[HSE] N vacancy near the interface of pseudomorphic Al0.5Ga0.5N on GaN(0001), 4.2 Å into GaN from interface 1, Ga-face GaN (0001) / Al0.5Ga0.5N, 4-fold Ga coordination (remark: one site in one model; a metastable level; this method missed its lab check): vertical transition level relative to the valence band maximum of GaN, q = +2 → +1 = 1.36 eV, ionic relaxation energy in charge state +1 after a vertical transition from charge state +2 = 0.94 eV, vertical transition level relative to the valence band maximum of GaN, q = +1 → +2 = -0.35 eV, ionic relaxation energy in charge state +2 after a vertical transition from charge state +1 = 0.77 eV, ΔQ (+2/+1) = 3.6 amu^½ Å
[HSE] Ga vacancy near the interface of coherently strained Al0.25Ga0.75N on GaN(0001), in Al0.25Ga0.75N, 6.1 Å from interface 2 (GaN (000-1), N face, against Al0.25Ga0.75N), 4 N neighbours (remark: one site in one model; this method missed its lab check): vertical transition level relative to the valence band maximum of GaN, q = -2 → -3 = 2.81 eV, ionic relaxation energy in charge state -3 after a vertical transition from charge state -2 = 0.73 eV, vertical transition level relative to the valence band maximum of GaN, q = -3 → -2 = 1.53 eV, ionic relaxation energy in charge state -2 after a vertical transition from charge state -3 = 0.56 eV, ΔQ (-2/-3) = 1.6 amu^½ Å
[HSE] a Ga vacancy near the interface of HfO2 on GaN(0001), 4.2 Å into the GaN from interface 2, the N face, (000-1), of GaN against HfO2, at a site bonded to 4 N (remark: one site in one model; a metastable level; the defect moves or rebonds away from this site; this method missed its lab check; includes rebonding): vertical transition level relative to the valence band maximum of GaN, q = +1 → 0 = 3.19 eV, ionic relaxation energy in charge state 0 after a vertical transition from charge state +1 = 2.19 eV, vertical transition level relative to the valence band maximum of GaN, q = 0 → +1 = 0.34 eV, ionic relaxation energy in charge state +1 after a vertical transition from charge state 0 = 0.66 eV, ΔQ (+1/0) = 13.5 amu^½ Å
[HSE] interstitial H near the SiO2/GaN(1-100) interface, d = 0.1 Å from interface 1 into a-SiO2, bonding: 1 O (q = +1), 1 Si (q = -1) (remark: one site in one model; a metastable level; the H stays a proton, with its electrons on the stack's own atoms; this method missed its lab check; includes rebonding): vertical transition level relative to the valence band maximum of GaN, q = -1 → 0 = 1.05 eV, ionic relaxation energy in charge state 0 after a vertical transition from charge state -1 = 1.41 eV, ΔQ (0/-1) = 2.9 amu^½ Å
[HSE] nitrogen vacancy near the interface of (0001)-oriented GaN with Al2SiO5, 6.2-Å depth in GaN relative to interface 2, (000-1) (N-polar) GaN face adjoining Al2SiO5, bonded to 4 Ga atoms (remark: one site in one model; this method missed its lab check): vertical transition level relative to the valence band maximum of GaN, q = 0 → -1 = 3.82 eV, ionic relaxation energy in charge state -1 after a vertical transition from charge state 0 = 0.77 eV, vertical transition level relative to the valence band maximum of GaN, q = -1 → 0 = 2.28 eV, ionic relaxation energy in charge state 0 after a vertical transition from charge state -1 = 0.78 eV, ΔQ (0/-1) = 3.0 amu^½ Å